* monoclinic ordered FeSb₁.₅As₀.₅ (Pm): r2SCAN meta-GGA total DOS at the Fermi energy calculated with SOC 0.29 per eV per atom
* monoclinic Ag₃PbCl₂F₆ (C2/m): r2SCAN meta-GGA total DOS at the Fermi energy calculated with SOC 0.33 per eV per atom
* Ca3Sn2N2 (I4/mmm): r2SCAN meta-GGA total DOS at the Fermi energy calculated with SOC 0.28 per eV per atom
* tetragonal CuAmOSe (P4/nmm): r2SCAN meta-GGA total DOS at the Fermi energy calculated with SOC 0.64 per eV per atom
* TlCrSnTe4 (Pm): r2SCAN+rVV10 total DOS at the Fermi energy calculated with SOC 0.27 per eV per atom
* Y5RhAu4 (P4/mmm): r2SCAN meta-GGA total DOS at the Fermi energy calculated with SOC 0.51 per eV per atom
* orthorhombic Ta₂WSi₆ (C222): r2SCAN meta-GGA total DOS at the Fermi energy calculated with SOC 0.25 per eV per atom, spin-orbit-corrected cohesive energy E_coh 5.98 eV/atom
* tetragonal Ti₅IrGa₂ (I4/mmm): r2SCAN meta-GGA total DOS at the Fermi energy calculated with SOC 0.52 per eV per atom
* Au5In (Cmmm): r2SCAN meta-GGA total DOS at the Fermi energy calculated with SOC 0.31 per eV per atom
* cubic ScRu₂Bi (Fm3̄m): r2SCAN meta-GGA total DOS at the Fermi energy calculated with SOC 0.06 per eV per atom
* tetragonal U₂Tc₃Si₅ (P4/mnc): r2SCAN meta-GGA total DOS at the Fermi energy calculated with SOC 0.71 per eV per atom
* HfNi6Al (P4/mmm): r2SCAN meta-GGA total DOS at the Fermi energy calculated with SOC 0.52 per eV per atom, spin-orbit-corrected cohesive energy E_coh 5.08 eV/atom
* tetragonal Ba₂Ag₄SnBi₃ (P4̄m2): r2SCAN+rVV10 total DOS at the Fermi energy calculated with SOC 0.29 per eV per atom
* cubic Th₇Pb (Fm3̄m): r2SCAN meta-GGA total DOS at the Fermi energy calculated with SOC 1.38 per eV per atom
* Tl3CeMn2Se6 (C2/m): r2SCAN+rVV10 total DOS at the Fermi energy calculated with SOC 0.43 per eV per atom
* Mg6AuSn (P4/mmm): r2SCAN meta-GGA total DOS at the Fermi energy calculated with SOC 0.32 per eV per atom
* monoclinic Sr₃Pt₂In₃ (C2/m): r2SCAN meta-GGA total DOS at the Fermi energy calculated with SOC 0.43 per eV per atom
* orthorhombic Ce₂Ru₂Pb (Cmmm): r2SCAN meta-GGA total DOS at the Fermi energy calculated with SOC 0.69 per eV per atom
* La6Ge2Te3S (C2/m): r2SCAN+rVV10 total DOS at the Fermi energy calculated with SOC 0.37 per eV per atom
* hexagonal Ti₆VSb₂ (P6̄2m): r2SCAN meta-GGA total DOS at the Fermi energy calculated with SOC 0.79 per eV per atom
* orthorhombic WMnP (Pnma): r2SCAN meta-GGA total DOS at the Fermi energy calculated with SOC 0.44 per eV per atom, spin-orbit-corrected cohesive energy E_coh 5.03 eV/atom
* Ca2MgAu2In3 (Cm): r2SCAN meta-GGA total DOS at the Fermi energy calculated with SOC 0.35 per eV per atom
* tetragonal Sc₃ZrPt₁₂ (P4/mmm): r2SCAN meta-GGA total DOS at the Fermi energy calculated with SOC 0.62 per eV per atom, spin-orbit-corrected cohesive energy E_coh 6.05 eV/atom
* orthorhombic Mg₄SnBiN (Cmcm): r2SCAN meta-GGA total DOS at the Fermi energy calculated with SOC 0.35 per eV per atom